Calculated properties

ZnCd3O8 [R-3] | GGA-PBEsol | calculated bandgap: 1.51 eV
Hf₂Zr₂CN₃ [P4mm, #99] | BLYP | DOS within ~0.2 eV of EF: 0.314 states/eV per atom